## ZnAg6Ca2 (space group P-3m1, #164)
PET-MAD-S 1.6 (machine-learned potential) results
elastic constant C44: 15.25 GPa
Poisson's ratio (Hill average): 0.392
longitudinal speed of sound in a polycrystal: 3.405 km/s
transverse speed of sound in a polycrystal: 1.437 km/s
elastic Debye temperature: 176.6 K

## Fe3Co2Ni2 (space group R3m)
r2SCAN meta-GGA results
volume: 11.2 Å³/atom

## Zr3TaAl2C2 (space group Cm)
SevenNet-0 (machine-learned potential) results
transverse speed of sound in a polycrystal: 2.702 km/s
elastic Debye temperature: 352.4 K

## HfTe4 (space group P4/mcc, #124)
v2-sregTM results
density of states within about 0.2 eV of the Fermi level: 0.203 states/eV per atom

## Al5PtMg (space group P4/mmm, #123)
r2SCAN+SOC results
density of states within about 0.4 eV of the Fermi level: 0.312 states/eV per atom

## Cu3TlSe2, slab model of the (100) surface, approximately 14 Å thick, with S on the outermost Se sites
HSE06 hybrid DFT results
calculated band gap: 0.96 eV

## Ni4PtFe3 (space group R-3m, #166), V_{Fe}[0], 32-atom cell, μi = μi(pure element)
SevenNet-0 (machine-learned potential) results
formation energy: 1.01 eV

## A15 CoV3, W_{V}, on 1 of 24 sublattice sites
HSE06 hybrid DFT results
density of states within about 0.4 eV of the Fermi level: 0.613 states/eV per atom

## AgLiC2 (space group P-6m2, #187), (11-20) face, t_film = 5.6 Å
HISS results
electron affinity: 3.56 eV

## fluorite-type Sn2Pt (space group Fm-3m, #225), Nb_{Pt}, on 1 of 8 sublattice sites
PET-OMat-S (machine-learned potential) results
substitution energy: 2.05 eV

## HgCd2SSe2 (space group I-4m2, #119), (1 0 0) face, t_film = 4.3 Å
r2SCAN meta-GGA results
calculated band gap: 1.87 eV

## MnTi6P2 (space group P-62m, #189)
PET-OMat-S (machine-learned potential) results
bulk modulus: 147 GPa

## Zr2Hf (space group P-62m, #189), Ta_{Zr} (next to 6 Hf and 6 Zr), 25% Ta doping
r2SCAN meta-GGA results
density of states within about 0.4 eV of the Fermi level: 1.098 states/eV per atom

## magnesium orthovanadate (Mg3V2O8) (space group Cmce, #64)
N12 results
calculated widest gap near the Fermi level: 3.181 eV
calculated gap between filled and empty levels: 3.181 eV
lab value: optical gap = 3.85 eV (fundamental absorption boundary, optical absorption)

## NiSrSi2, slab model of the (11-20) surface, ca. 10 Å thick, in the ordered crystal's own setting, outermost Ni sites occupied by Pd
vdW-DF2 results
work function: 3.30 eV

## Zn2HfY (space group P4/mmm, #123), Li_{Zn}, on 1 of 16 sublattice sites
HSE06 hybrid DFT results
substitution energy: 0.97 eV

## magnesium selenate (MgSeO4) (space group Pnma, #62), Ba_{Mg}, on 1 of 8 sublattice sites
r2SCAN+D3(BJ)-ATM results
remark: doubtful: the cell isn't fully relaxed
substitution energy: 0.40 eV

## TiSi2 (space group P3212), Bi substituting for Si, 1 in 18
DFT-LDA results
density of states within about 0.4 eV of the Fermi level: 0.406 states/eV per atom

## Al2CuAu6 (space group Fmmm, #69), (0 0 1) face, t_film = 18.6 Å
vdW-DF2 results
work function: 4.66 eV

## TaWS4 (space group Pmmn), sheet, 1 layer
MACE-MPA-0 (machine-learned potential) results
remark: doubtful: it includes the strain energy of another functional's geometry
formation energy: -0.94 eV/atom

## Rh2CaSrGe2 (space group P4mm, #99)
HSE06 hybrid DFT results
formation energy: -0.84 eV/atom

## SrCa2Pt9 (space group C2/m)
BEEF-vdW results
density of states within about 0.4 eV of the Fermi level: 0.578 states/eV per atom

## NiCuO2 (space group C2/m, #12), (1 0 0) face, t_film = 9.7 Å
r2SCAN meta-GGA results
remark: doubtful
calculated band gap: 0.60 eV
lab value: NiCuO2 (phase not stated): band gap = 2.4 eV (sol-gel film on p-Si)

## NiAs-type magnesium selenide
DFT (PBEsol) results
formation energy: -1.25 eV/atom
lab value: MgSe (NaCl type (B1), Fm-3m): formation enthalpy = -272 kJ/mol (298 K)

## Sn2Al3RhY3 (space group P31m, #157), Y_{i}[0], 27-atom cell, μi = μi(pure element)
r2SCAN meta-GGA results
remark: doubtful: a label or description may not fit the structure that was computed
formation energy: 3.52 eV

## Zr2Y3N4 (space group P-3m1, #164), W_{Zr}, on 1 of 8 sublattice sites
MS-PBEl results
density of states within about 0.4 eV of the Fermi level: 0.364 states/eV per atom

## Sn2Ge2STe3 (space group Pm, #6), V_{Sn}[0] (2-fold site), 32-atom simulation cell
HSE06 hybrid DFT results
calculated gap between filled and empty levels: 0.000 eV

## Rh3TbB2 (space group P6/mmm, #191), Cl_{B}, on 1 of 12 sublattice sites
PET-OMat-S (machine-learned potential) results
substitution energy: 1.90 eV

## MgPt5Zn4 (space group P4/mmm), (110) surface, 8.1 Å film
SevenNet-0 (machine-learned potential) results
surface energy: 1.24 J/m2

## NiCoGe (space group P-62m, #189), (10-10) face, t_film = 11.4 Å
DFT (PBEsol) results
remark: doubtful
work function: 4.97 eV

## cubic Laves phase ThMg2, Er_{Th}, on 1 of 8 sublattice sites
DFT (PBEsol) results
remark: doubtful
density of states within about 0.4 eV of the Fermi level: 1.166 states/eV per atom

## AlCuRu4Mo2 (space group R-3m, #166), Mo_{Ru}[0] (8-fold site), 32-atom cell, μi = μi(pure element)
DFT (PBEsol) results
formation energy: 0.70 eV